First-principles data

## hydroxylated (-111) face of monoclinic-phase HfO2 with singly coordinated OH at 2.3 nm⁻² and bridging OH at 2.3 nm⁻², band of the bend of OH bonded to two Hf (the higher in wavenumber of 2 such; one mode per cell) at the reacting site before the step O-H* + InMe3 → O-InMe2* + CH4, 1.3 nm² supercell
rev-vdW-DF2 results
remark: not checked against measurements
per-cell infrared absorption intensity for light polarized normal to the surface: 0.2 km/mol

## hydroxylated α-Al2O3(0001) surface with 15.3 bridging OH groups per nm², band of the umbrella of CH3 bonded to Si (2 modes per cell) at the reacting site after the step O-H* + O-SiMe2(NMe2)* → (O)2SiMe2* + HNMe2 (earlier: SiMe2(NMe2)2 binds at O-H and loses NMe2 as HNMe2), 1.4 nm² supercell
rev-vdW-DF2 results
remark: not checked against measurements; the product may have lower forms
per-cell infrared absorption intensity for light polarized normal to the surface: 30 km/mol

## Si(001)-(2×1) slab with the remaining surface sites passivated by hydrogen, band of the wag of NH2 bonded to Ge (mixed with the Ge-N stretch of NH2 bonded to Ge; one mode per cell) at the reacting site after the step NH3(g) → NH2* + H* (at the two atoms of one dimer (bare Ge and bare Ge)), 2.4 nm² supercell
rev-vdW-DF2 results
remark: not checked against measurements; the product may have lower forms
per-cell infrared absorption intensity for light polarized normal to the surface: 44 km/mol

## β-Si3N4(0001) with 6.0 NH2 and 6.0 NH per nm², band of the C-C stretch of CH3 bonded to C (mixed with the rock of CH3 bonded to C; bend of CH bonded to two C and Ru; one mode per cell) at the reacting site after the step N-H* + Ru(EtCp)(dmpd) → N-Ru(EtCp)* + Hdmpd (dmpd = 2,4-dimethylpentadienyl), 1.5 nm² cell
DFT (PBEsol) results
remark: not checked against measurements; the product may have lower forms; rough, from few k-points
IIR per cell (in-plane, x + y): 11 km/mol

## bare Ru(0001), band of the C-H stretch of CH2 bonded to C and three Ru (the lower in wavenumber of 2 such; one mode per cell) at the reacting site after the step ZnEt* → Zn* + Et* (earlier: ZnEt2 dissociates at its bond to Et), 1.0 nm² cell
r2SCAN+rVV10 results
remark: not checked against measurements; the product may have lower forms
per-cell infrared absorption intensity for light polarized normal to the surface: 1.5 km/mol

## α-cristobalite SiO2(101) with 4.9 single silanols per nm², band of the Si-O stretch of OH bonded to Si (mixed with the bend of OH bonded to Ge; motion of the slab's own bonds; 4 modes per cell) at the reacting site before the step Ge-O-H* + Hf(NMe2)4 → Ge-O-Hf(NMe2)3* + HNMe2 (earlier: GeCl4 binds at O-H and loses Cl as HCl, then H2O replaces the grafted group's Cl with OH, releasing HCl (three times)), 1.6 nm² cell
r2SCAN+rVV10 results
remark: not checked against measurements
per-cell infrared absorption intensity for light polarized normal to the surface: 280 km/mol

## 4H-SiC(0001), with one OH on each top Si atom, band of the O-H stretch of weakly hydrogen-bonded OH bonded to Hf and Si (one mode per cell) at the reacting site after the step O-H* + HfCl4 → O-HfCl3* + HCl, 1.0 nm² cell
DFT (PBEsol) results
remark: not checked against measurements; an idealized termination; the product may have lower forms
per-cell infrared absorption intensity for light polarized normal to the surface: 1.1 km/mol

## amorphous InGaZnO4 with 6.9 OH per nm², band of the O-H stretch of hydrogen-bonded OH bonded to Ga and In (the higher in wavenumber of 2 such; one mode per cell) at the reacting site after the step O-H* + WF6 → O-WF5* + HF, 1.2 nm² cell
DFT (PBEsol) results
remark: not checked against measurements; one small patch, and a learned potential made the glass; the product may have lower forms
per-cell infrared absorption intensity for light polarized normal to the surface: 29 km/mol